Within r²SCAN+rVV10, Sn₄Pb₄S₄TeSe₃ [Cm] (remark: doubtful: it includes the strain energy of another functional's geometry) is found to have an E_mix (ref. PbSnSSe and PbSnSTe, both R3̄m) of 6.922 meV atom⁻¹.